Task: estimate the r²SCAN result for In₇GaSb₈ (P4̄m2, tetragonal) (+1.6% uniaxial strain along [110]).
Answer: average lateral strain -0.528 %